DFT results

G0W0@r2SCAN (with r2SCAN's spin-orbit coupling added) predicts that tetragonal Al2GaCsSb2Se2 (space group I-4m2, #119) has a calculated least direct gap by G0W0 with spin-orbit coupling of 1.36 eV and a calculated excess of the least direct gap over the band gap by G0W0 with spin-orbit coupling of 0.00 eV.
r2SCAN+U predicts that Cd$_{2}$Fe$_{3}$O$_{8}$Rh (space group R$\bar{3}$m) has a largest atomic moment of 4.01 μB, a magnetisation of 0.00 T and a lead of parallel spins over the best other order of -6 meV per magnetic atom.
r2SCAN meta-GGA predicts that BaGeO$_{4}$Sr (space group Pnma) has a density of 5.46 g/cm³ and a cohesive energy of 5.46 eV/atom.
RPA on RPBE's orbitals, for r2SCAN's lowest face predicts that L21 AlFe$_{2}$Ta has a surface energy by the RPA of 3.07 J/m².
r2SCAN meta-GGA predicts that CsLaO$_{7}$Ta$_{2}$ (space group Pmc2$_{1}$) has a net magnetic moment of 0.00 μB per atom.
r2SCAN meta-GGA predicts that the (11-1) surface of K5La4HO8 (space group P-1) has a surface energy of 0.81 J/m².
r2SCAN meta-GGA gives TiV7O16 (space group Pm) a density of 4.01 g/cm³, an energy above competing phases of 10 meV/atom, a cohesive energy of 6.17 eV/atom and a states at Fermi level of 0.12 per eV per atom.
the study of doping limits (r2SCAN+rVV10, against HSE06's band edges) predicts that TlGaTe2 (space group I4/mcm) has a p-type doping limit above the valence-band top of -0.48 eV and a n-type doping limit below the conduction-band bottom of -0.15 eV.
r2SCAN meta-GGA predicts that a CaFe2O4-type O$_{4}$Sc$_{2}$Sr(100) slab has a surface energy of 1.21 J/m².
G0W0@r2SCAN gives N$_{3}$Na$_{3}$O (space group P4/mbm) a calculated excess of the least direct gap over the band gap by G0W0, before the exciton of 0.13 eV.
r2SCAN meta-GGA gives Pt2RhGe (space group Cmcm) a calculated band gap of 0.00 eV.
r2SCAN meta-GGA gives the (10-11) surface of La6Ga2Ge (space group P-62m) a surface energy of 0.85 J/m².
r2SCAN meta-GGA predicts that Ag$_{4}$Au$_{7}$Pd (space group P2/m) has a volume of 17.2 Å³ per atom.
r2SCANh gives AtCa$_{23}$O$_{48}$W$_{7}$Y (space group P$\bar{1}$) a density of 5.25 g/cm³ and an energy above competing phases of 17 meV/atom.
HSE06 hybrid DFT predicts that BaCu2SnS4 (space group Ama2) has a calculated band gap of 2.08 eV. In the lab, BaCu2SnS4 (trigonal, P31) shows a band gap of 1.96 eV.
r2SCANh predicts that O$_{2}$Ti (space group C2/m) has a formation energy of -3.33 eV per atom. In experiments on O2Ti (rutile, P42/mnm), the formation enthalpy is -945 kJ/mol (298.15 K).
r2SCAN meta-GGA gives C$_{4}$Sc$_{4}$Ta (space group C2/m) (remark: the magnetic order is undecided) a largest atomic moment of 0.06 μB, a magnetisation of 0.10 T and a size of the spin polarisation at Fermi level of 21 %.
HSE06 hybrid DFT predicts that CuAlMo2O8 (space group P-1) has a calculated least direct gap of 3.88 eV and a calculated band gap with spin-orbit coupling of 3.80 eV.
r2SCAN+U+rVV10 gives B$_{3}$Fe$_{9}$H$_{8}$NO$_{40}$Si$_{12}$ (space group P1) a calculated band gap of 2.86 eV.
HSE06 hybrid DFT gives AgO$_{3}$Ta (space group R$\bar{3}$c) a calculated least direct gap of 3.55 eV and a calculated band gap with spin-orbit coupling of 3.40 eV.
r2SCAN meta-GGA gives the (131) surface of HfTi2Si6 (space group Cmcm) a surface energy of 1.70 J/m².
r2SCAN meta-GGA predicts that AsOsP (space group Pmn2$_{1}$) has a density of 10.31 g/cm³, an energy above competing phases of 3 meV/atom and a cohesive energy of 5.21 eV/atom.
r2SCAN+rVV10 gives AgMoS$_{4}$V (space group Cmcm) a volume of 18.3 Å³ per atom.
HSE06 hybrid DFT gives CaSn$_{4}$Te$_{5}$ (space group C2/m) a calculated band gap of 0.85 eV.